Computed values

| Crystal | Space group | System | Functional | Remark | Result |
|---|---|---|---|---|---|
| bare TiN(100) | - | I atom (bonded to Ti of the surface; one of 4 alike) of intact adsorbed SiI4, coverage 0.86 per nm² | PBEsol ΔSCF on r²SCAN+rVV10 geometries | not checked against measurements; partly dissociated, with a bond stretched by over 18%; at best metastable, as a reacted form is lower | ΔBE(I 3d5/2) vs. I bonded to Si in SiI4(g) (adsorbate-free surface work function Φ added) -4.47 eV |
| reaction Al(CH3CH(CH2)CH3)(dmap)* → Al(dmap)* + CH3CH(CH2)CH3* on Al/Cu-terminated η2-CuAl(001) (axes b < c < a) | - | dmap: 1-dimethylamino-2-propoxide | rev-vdW-DF2 | this method missed its lab check | E_a from the adsorbed reactant 0.88 eV |
| clean β-Si3N4(0001) surface | - | C atom (bonded to H, 2 C and Zr) of intact adsorbed ZrCp(NMe2)3, areal coverage of 0.67 per square nanometer | PBEsol ΔSCF on r²SCAN+rVV10 geometries | not checked against measurements; the surface is metastable, as it has a lower form; partly dissociated, with a bond stretched by over 18% | ΔBE(C 1s) vs. gas-phase ZrCp(NMe2)3 C bonded to H, 2 C and Zr -0.56 eV |
| the transition state of the gas-phase ligand exchange B(CH2CH3)(CH3)2 + Zn(C2H5)2 → B(CH2CH3)2(CH3) + Zn(C2H5)(CH3) | - | singlet path, step 1 of 2 | ωB97X-D3(BJ) | - | B–C distance (bond broken in the reaction) 1.63 Å; Mayer bond order for the boron–carbon bond that undergoes cleavage in the reaction 1.16; Zn–C distance (bond broken in the reaction) 2.03 Å; Mayer bond order for the zinc–carbon bond that undergoes cleavage in the reaction 0.76; d(B–C) for the bond formed by the reaction 2.23 Å; Mayer bond order for the boron–carbon bond established in the course of the reaction 0.31 |
| Si3H8 adsorbed on Ru/Si-terminated CsCl-type RuSi(110) precovered with 7.2 Cl per nm² | - | 0.97 nm² cell | optB88-vdW//rev-vdW-DF2 | the same calculation in rev-vdW-DF2 missed its lab check on clean surfaces; the surface itself rearranges; the layer rearranges into a higher form than its reference, and a lower one may exist; it may split as it lands | binding energy to the surface (negative if bound) -2.12 eV |
| product complex for the gas-phase ligand-exchange reaction WOF4 + Al(CH3)2Cl → WOClF3 + Al(CH3)2F | - | calculated as a singlet | r²SCAN-D4//ωB97X-D3(BJ) (ωB97X-V for some structures) | not checked against measurements | enthalpy relative to the separated reactants at 298 K -120.5 kJ mol⁻¹ |
| Ga-Zn-O in the amorphous phase (Ga:Zn at. ratio 1:2) | - | O atom (bonded to 2 Ga and 1 Zn; 3.54 Å from the defect) at interstitial H (charge -1; as a hydroxyl; nearest metals Zn at 2.4 Å, Zn at 2.6 Å, Zn at 2.6 Å, Zn at 2.6 Å and Zn at 2.7 Å) | DFT-r2SCAN | such values missed their lab check; a learned potential made the glass; metals trap two of the electrons, and in HSE06 such forms are almost never as stable as charge +1; includes a lasting rearrangement of the glass | oxygen-17 quadrupolar coupling C_Q 4.89 MHz; EFG tensor asymmetry 0.53 |
| In-Ga-O in the amorphous phase (In:Ga at. ratio 1:5) | - | Ga atom (bonded to 4 O at 1.81 to 1.90 Å) (the higher in coupling of 2 such), defect-free, melt-quenched sample 3 | HSE06 on r²SCAN geometries | such values missed their lab check; a learned potential made the glass; the sign means little, as η is near 1 | ⁷¹Ga quadrupolar coupling constant C_Q -17.8 MHz |
| α-cristobalite SiO2(101) slab with single (Q3) silanols at a coverage of 4.9 nm⁻² | - | surface O atom (bonded to Si, and to Zn of the adsorbate; 0.3 Å below the adsorbate-free surface's top heavy atom) beside the adsorbed product of the step O-ZnMe* + H → O-Zn(CH2)* + H2 (earlier: ZnMe2 binds at O-H and loses Me as CH4), areal coverage of 0.61 per square nanometer | PBEsol ΔSCF on r²SCAN+rVV10 geometries | its lab check passed, but had no case like this; the product may have lower forms | O 1s binding energy (referenced to the vacuum level of the adsorbate-free surface, calibrated to one measured line) 536.84 eV; O 1s binding energy shift relative to the substrate peak -1.11 eV |
| amorphous In-Ga-Zn-O (In:Ga:Zn = 3:2:1) | - | O atom (bonded to 1 Ga and 3 Zn; 3.35 Å from the defect) at an O vacancy (charge +2; the missing O was bonded to 1 In and 2 Ga; nearest metals Ga at 1.7 Å, In at 2.4 Å, Ga at 2.9 Å, Ga at 3.0 Å and In at 3.4 Å) | LAK on r²SCAN geometries | such values missed their lab check; a learned potential made the glass; includes a lasting rearrangement of the glass | oxygen-17 quadrupolar coupling C_Q 3.64 MHz |
| second intermediate in the aqueous oxidation of the Si-C bond of Si(OH)F2-CH2SiH3 (a cluster model of SiC or SiCO) by peracetic acid | - | 3 further explicit waters, etchant at 1 mol/L, multistep oxidation; at this point: adduct | ωB97M-V/SMD//B3LYP-D4 | - | Si-C WBO (bond to leaving group) 0.72; partial charge on the central Si from IAO population analysis 1.80 e; leaving C atom charge (IAO) -1.11 e |
| diffusion of the pair of substitutional Sn and a vacancy on Ni sites along the Σ3 (111)[1-10] symmetric tilt grain boundary in CsCl-type NiAl | - | - | RPBE | not checked against measurements; a path might leave an antisite behind; a lower path may exist | migration energy barrier in the [1-10] direction 2.53 eV; migration energy barrier in the [11-2] direction 2.53 eV |
| V_Ga near the HfO2/(0001)-oriented GaN interface | - | in GaN, 1.6 Å from interface 2 (GaN (000-1), N face, against HfO2), 4 N neighbours | HISS | one site in one model; includes a wider rearrangement of the stack; not converged with the cell's size; the same calculation in HSE06 missed its lab check | U_eff (q = +2) 0.59 eV; U_eff (q = +1) 0.42 eV; U_eff (q = 0) 0.60 eV; U_eff (q = -1) 1.22 eV; U_eff (q = -2) -2.03 eV |
| amorphous In-Zn oxide (In:Zn = 1:5) | - | O atom (bonded to 4 Zn; 3.95 Å from the defect) at an O vacancy (charge +2; the missing O was bonded to 2 In and 2 Zn; nearest metals Zn at 2.3 Å, Zn at 2.4 Å, In at 2.4 Å, In at 2.7 Å and Zn at 2.9 Å) | LAK on r²SCAN geometries | such values missed their lab check; a learned potential made the glass | oxygen-17 quadrupolar coupling C_Q -1.84 MHz |
| amorphous CaMgSi2O6 | - | reaction Ca-O + H2 → Ca-H + H-O of one molecule with one Ca-O bond, at one 2.47 Å bond picked as typical, with the attacked Ca bonded to 5 O, and the leaving O to 1 Si, 2 Mg and 1 Ca at angles of 92°, 97° and 117° to the bond | PBE0-D3(BJ) on r²SCAN+rVV10 geometries | barely checked against measurements; a learned potential made the glass; other bonds change too; probably about 0.2 eV too low, to judge by coupled cluster on molecules; the search is unsure in glasses with a metal | E_TS − E(lowest state of the molecule beside the bond) 2.66 eV |
| reaction CH2CCH(CH2)O* + O* → CH2CH(O)CCH* + OH* on the Rh(100) surface | - | - | r²SCAN+rVV10//rev-vdW-DF2 | the same calculation in rev-vdW-DF2 missed its lab check; a lower path, on which other bonds change too, may exist | energy barrier measured from the isolated adsorbed reactants 1.17 eV |
| cubic diamond (carbon) | - | Hf_C center, lowest-energy configuration for each charge state | DD-r²SCAN | - | lowest principal elastic dipole moment at charge +1 and E_F = E_v (positive sign: defect expands the lattice) 26.5 eV; second-largest principal value of the elastic dipole tensor P_ij at q = +1 with the Fermi level at the valence band edge (positive sign for expansion) 48.0 eV; largest elastic dipole eigenvalue at charge +1, Fermi energy at the valence-band maximum (positive if the lattice expands) 63.7 eV |
| hydroxyl-terminated hexagonal La2O3(0001) with a surface OH density of 10.0 nm⁻² | - | surface O atom (bonded to 5 La; 3.3 Å below the adsorbate-free surface's top heavy atom) beside reacted F2 (split into 2 × F (on La)), areal coverage of 0.83 per square nanometer | PBEsol ΔSCF on r²SCAN+rVV10 geometries | its lab check passed, but had no case like this; one of several forms of this termination; the surface is metastable, as it has a lower form; the substrate's O line converged slowly; other products may be lower; a little less sure, as it converged slowly | O 1s binding energy shift relative to the substrate peak -0.25 eV |
| ordered In0.25Al0.75P | P-43m | Si_P center, chemically ordered alloy | DFT-r2SCAN | the spin is unsure | number of unpaired electrons per defect of charge 0 1; number of unpaired electrons per defect of charge -1 0.0; Si local moment for q = 0 (PAW sphere) 0.15 Bohr magnetons |
| ordered Ga0.75Al0.25P | P-43m | Pt_Ga center, chemically ordered alloy | r²SCAN with HSE06 band edges | - | zero-phonon line for hole capture in charge state -1 1.17 eV; relaxation energy for hole capture in charge state -1 0.22 eV; average phonon energy ⟨ħω⟩ for hole trapping at a defect of charge -1 29 meV; lower limit on the Huang–Rhys factor for hole capture by a center of charge -1 7.8; classical hole capture barrier from the configuration coordinate diagram (initial charge -1) 1.02 eV; emission linewidth at 300 K for hole capture by the -1 charge state 0.26 eV |
| Ga-Zn-O in the amorphous phase (Ga:Zn at. ratio 5:1) | - | Zn atom (bonded to 4 O at 1.89 to 2.01 Å) (the higher in coupling of 2 such), defect-free, melt-quenched sample 5 | HSE06 on r²SCAN geometries | such values missed their lab check; a learned potential made the glass | C_Q (e²qQ/h) of ⁶⁷Zn -13.1 MHz |
| cristobalite-like germanium diselenide | I-42d | Ba_Ge center | r²SCAN+rVV10 | - | number of unpaired electrons per defect of charge +2 0.0; number of unpaired electrons per defect of charge +1 1; number of unpaired electrons per defect of charge 0 0.0; number of unpaired electrons per defect of charge -2 0.0 |
| amorphous-phase Ga2O3 | - | O atom (bonded to 3 Ga at 1.86 to 1.90 Å), defect-free, melt-quenched sample 5 | HSE06 on r²SCAN geometries | such values missed their lab check; a learned potential made the glass | oxygen-17 quadrupolar coupling C_Q 6.99 MHz |
| monoclinic zirconia | - | C_i center, M_tot = 1 μ_B at q = -1, M_tot = 0 μ_B at q = -2, metastable state at q = -1 | r²SCAN + one-dimensional multiphonon theory with HSE06 coupling | one charge is never the lowest (negative U); the host also self-traps holes; from an extrapolated curve; other routes probably dominate; such values missed their lab check badly, and real capture can be far faster | direct multiphonon-emission cross section for valence-band hole capture at 300 K, q = -2 1.2e-19 cm² |
| W/o-HfO2/W stack in short circuit ((001)-oriented Pca2_1 film, (110)-oriented metal) | - | 8 cation planes thick, bcc W strained to fit the film, abrupt single-domain model, polarization counted from cubic fluorite, with 1 O added for each outermost cation at its top interface, polarized away from the top interface | PBEsol on r²SCAN+rVV10 geometries | not checked against measurements | electric field across the film thickness (negative when opposing the polarisation) 1.2 MV/cm |
| indium phosphide | F-43m | substitutional As on the In site at the P-core 30° Shockley partial, Burgers vector 1/6⟨112⟩, line along ⟨110⟩, glide plane (111), core structure: glide set, with its core atoms paired along the line, one defect per 16.7 Å of line | DFT-r2SCAN | not checked against measurements | +2/+1 charge-state transition energy in the bulk crystal, away from the dislocation, referenced to the bulk valence band edge 0.32 eV; +1/0 charge-state transition energy in the bulk crystal, away from the dislocation, referenced to the bulk valence band edge 0.64 eV |
| w-ZnO:Be with Be at 25% of cation sites | - | (0001) film, in-plane biaxial strain +2%, a single quasi-random Zn36Be12O48 configuration, best (lowest) unconstrained path found for reversing P in 48 f.u. | r²SCAN+rVV10 | - | V_TS per cation 21.04 Å^3; c/a ratio at the transition state 1.554; calculated electronic band gap (at the transition state) 2.1 eV |
| amorphous In-Ga-Zn oxide (In:Ga:Zn = 1:2:1) | - | O atom (bonded to 2 Ga and 1 Zn; 2.70 Å from the defect) at an O vacancy holding one H (charge +1; as H on metal; the missing O was bonded to 1 In and 2 Zn; nearest metals Zn at 1.9 Å, In at 1.9 Å, Zn at 1.9 Å, Ga at 3.5 Å and Ga at 3.7 Å) | DFT-r2SCAN | not checked against measurements; a learned potential made the glass; includes a lasting rearrangement of the glass; without the cell's charged background, about 0.2 eV higher per unit of positive charge; with the core hole its sign may differ | initial-state O 1s core-level binding energy shift relative to the O average in the defect-free film 0.81 eV; defect-induced initial-state shift in the O 1s binding energy of the same atom 0.09 eV |
| N_O in amorphous In-Ga-Zn-O (In:Ga:Zn = 1:1:4) | - | on O site, pre-defect bond distances to Ga/Zn/In = 1.83/1.98/2.05 Å | DFT-r2SCAN | a learned potential made the glass; not checked against measurements, and a related check on crystals missed; the RPA puts such levels lower in energy; one site in one model; includes a lasting rearrangement of the glass | E_c − ε(1+/1−) 0.12 eV |
| amorphous In-Ga-Zn-O (In:Ga:Zn = 2:1:3) | - | Zn atom (bonded to 4 O; 3.49 Å from the defect) at interstitial H (charge -1; as H on metal; nearest metals In at 1.8 Å, Ga at 1.9 Å, Zn at 2.5 Å, Zn at 3.2 Å and In at 3.3 Å) | HSE06 on r²SCAN geometries | such values missed their lab check; a learned potential made the glass; usually not the lowest form at this charge; includes a lasting rearrangement of the glass | C_Q (e²qQ/h) of ⁶⁷Zn -20.1 MHz |
| rutile tin dioxide | - | Cd_Sn center, M_tot = 1 μ_B at q = -1, M_tot = 0 μ_B at q = -2 | HISS | such values missed their lab check | E_em^vert (e⁻ capture, initial q = -1) 0.79 eV; vertical defect-to-conduction-band transition energy, initial charge -2 3.14 eV; vertical emission energy for radiative hole capture at charge state -2 0.91 eV; vertical optical ionization energy, hole to the valence band, initial charge state -1 3.26 eV |
| In-Zn-O in the amorphous phase (In:Zn at. ratio 2:1) | - | O atom (bonded to 4 In at 2.07 to 2.25 Å), defect-free, melt-quenched sample 6 | DFT-r2SCAN | such values missed their lab check; a learned potential made the glass | oxygen-17 quadrupolar coupling C_Q 2.10 MHz; EFG tensor asymmetry 0.43 |